Calculated properties

[r2SCAN+rVV10] isolated Ru adatom at the A-type step (square microfacet) of Ru(0001), with every third edge site occupied by Ta (remark: this method missed its lab check on barriers; the program warned about an electronic state; the slab's magnetism may be an artefact; the added element's arrangement is assumed): upper-terrace surface diffusion activation energy, hop mechanism = 0.482 eV, hopping barrier for interlayer transport down the step, measured from the upper-edge site = 1.029 eV, step-edge (Ehrlich–Schwoebel) barrier for interlayer hopping, descent saddle minus terrace saddle = 0.443 eV, exchange barrier for interlayer transport down the step, measured from the upper-edge site = 0.431 eV, saddle-point energy for step descent by exchange relative to the terrace-diffusion saddle point = -0.154 eV
[PBE0-D3(BJ)] gas-phase reaction GeF4(NH3) → GeF4 + NH3: R(Ge-N_LG) in the reactant, LG = leaving group = 2.115 Å, Wiberg-Mayer bond order to the leaving group (total) = 0.40, relaxed force constant of the breaking bond = 88 N/m, Bader fragment charge of the leaving ligand before dissociation = 0.17 e, non-ZPE-corrected dissociation energy to fragments in their unrelaxed geometries = 148 kJ mol⁻¹
[LAK ΔSCF on r2SCAN geometries] amorphous 5:1:6 indium-gallium-zinc oxide, O atom (neighbours Ga at 2.02 Å (which has 4 O), Zn at 2.03 Å (4 O), In at 2.14 Å (5 O), In at 2.15 Å (5 O); 2.39 Å from the defect) at an O vacancy (charge 0; the missing O was bonded to 1 In, 1 Ga and 2 Zn; nearest metals Ga at 1.7 Å, In at 1.8 Å, Zn at 1.9 Å, Zn at 2.8 Å and Zn at 2.9 Å) (remark: not checked against measurements; a learned potential made the glass): O 1s core-level binding energy shift relative to the O average in the defect-free film = 0.44 eV
[HSE06 on r2SCAN geometries] amorphous 2:1:1 indium-gallium-zinc oxide, Ga atom (bonded to 4 O; 2.48 Å from the defect) at interstitial H (charge +1; as a hydroxyl; nearest metals Ga at 2.5 Å, Zn at 2.6 Å, In at 2.7 Å, Zn at 2.8 Å and In at 3.0 Å) (remark: such values missed their lab check; a learned potential made the glass; includes a lasting rearrangement of the glass): ⁷¹Ga quadrupolar coupling constant C_Q = 17.4 MHz
[ωB97M-V//r2SCAN+rVV10] H2S/m-ZrO2(-111) (clean surface), coverage 0.75 per nm², intact (remark: not checked against measurements; at best metastable, as a reacted form is lower in r2SCAN+rVV10): adsorption energy, negative when adsorption is favourable = -0.79 eV
[LDA] Mg-Si co-doped wurtzite AlN with 16.7% Mg and 16.7% Si on the cation sites, (0001) film at -2% biaxial strain, one quasi-random Al32Mg8Si8N48 cell (remark: not checked against measurements): lattice constant a = 3.038 Å, lattice constant c = 5.015 Å
[HSE06-D3(BJ)//r2SCAN+rVV10 with a CCSD(T) cluster correction] H-terminated Si(111) (one H per surface Si atom), etch step (*Si)3Si• + NF3(g) → (*Si)3SiF + NF2(g) (the dangling bond taking F from NF3), 1.15 nm² cell (remark: not checked against measurements): binding energy of the reactant to the surface (negative if bound) = -0.12 eV, ΔE_rxn with reactants and products at infinite separation = -3.34 eV, adsorbed product complex energy with respect to the isolated reactants = -3.44 eV, desorption energy E_des of the volatile product = 0.11 eV
[RPBE//rev-vdW-DF2] surface reaction CHCHCCHCHCHC_ads → CCHCHCHC_ads + C2H2_ads over Rh(111) (remark: not checked against measurements): reaction energy at infinite separation of the adsorbed species = -0.16 eV
[PBEsol] wz-AlN with a cation-site Nd concentration of 16.7%, stress-free, one quasi-random Al40Nd8N48 cell, single domain (remark: the same calculation in r2SCAN+rVV10 missed its lab check): piezo coefficient d33 = 8.0 pm/V, piezo coefficient d31 = -3.7 pm/V, piezo coefficient d15 = -6.3 pm/V, d33,f of a substrate-clamped film along the c axis = 5.16 pm/V
[r2SCAN] amorphous InGaZnO4 (cooled at 3 K/ps), In atom (with a share of the trapped electrons; neighbours O at 2.11, 2.12, 2.22 and 2.41 Å; nearest metal In at 2.88 Å; 4.34 Å from the defect) at interstitial H (charge -1; as a hydroxyl; nearest metals Ga at 2.5 Å, Zn at 2.5 Å, In at 2.6 Å, In at 2.6 Å and Zn at 3.3 Å) (remark: such values missed their lab check, which had only other elements; a learned potential made the glass; it may ionize in a larger cell; metals trap two of the electrons, and in HSE06 such forms are almost never as stable as charge +1): ¹¹⁵In C_Q = -260 MHz, EFG asymmetry parameter η = 0.55
[optB88-vdW on rev-vdW-DF2 geometries] bare Cu(111), ordered monolayer of the sulfonic acid C6H6O3S (R-SO3H → RSO3* + ½ H2, R = phenyl) (remark: this kind of calculation missed its lab check): energetically most favorable coverage on a per-molecule basis (out of 3.64, 4.55 and 5.21) = 4.55 molecules/nm²
[harmonic free energies on r2SCAN+rVV10//rev-vdW-DF2] an adlayer of NH3 on Al-terminated Al3Ti(110), 1.4 nm² cell (remark: not checked against measurements; rough, and ignores reactions): equilibrium θ under NH3 (10 Pa, 200 °C) = 0.0 per nm², equilibrium θ under NH3 (10 Pa, 300 °C) = 0.0 per nm², equilibrium θ under NH3 (10 Pa, 400 °C) = 0.0 per nm²